- Au6HfZn6 (space group P6/mmm, No. 191): r²SCAN density of states at the Fermi energy including spin-orbit interaction 0.19 per eV per atom
- Ni6Pt3Rh (space group P21/m, No. 11): r²SCAN density of states at the Fermi energy including spin-orbit interaction 1.04 per eV per atom, cohesive energy with SOC 4.85 eV/atom
- LaAuGa2Al4 (space group P4/mmm): r²SCAN density of states at the Fermi energy including spin-orbit interaction 0.22 per eV per atom
- Sr2Pt3Zn6 (space group P-62m): r²SCAN density of states at the Fermi energy including spin-orbit interaction 0.32 per eV per atom
- Pd6AgSb (space group P4/mmm): r²SCAN density of states at the Fermi energy including spin-orbit interaction 0.73 per eV per atom
- Sn5Yb3 (space group Cmcm, No. 63): r²SCAN density of states at the Fermi energy including spin-orbit interaction 1.09 per eV per atom
- Al3CuPt4Y2 (space group P-4m2, No. 115): r²SCAN density of states at the Fermi energy including spin-orbit interaction 0.41 per eV per atom, cohesive energy with SOC 5.41 eV/atom
- Pt12ScY3 (space group P4/mmm, No. 123): r²SCAN density of states at the Fermi energy including spin-orbit interaction 0.74 per eV per atom, cohesive energy with SOC 5.90 eV/atom
- AsSSb2Sc4 (space group P2/m, No. 10): r²SCAN density of states at the Fermi energy including spin-orbit interaction 0.30 per eV per atom
- Th2Hg (space group I4/mcm): r²SCAN density of states at the Fermi energy including spin-orbit interaction 1.00 per eV per atom
- BaPd2SbP (space group I4/mmm): r²SCAN density of states at the Fermi energy including spin-orbit interaction 0.37 per eV per atom
- AuBa2Sb (space group P4/mmm, No. 123): r2SCAN+rVV10 density of states at the Fermi energy including spin-orbit interaction 0.32 per eV per atom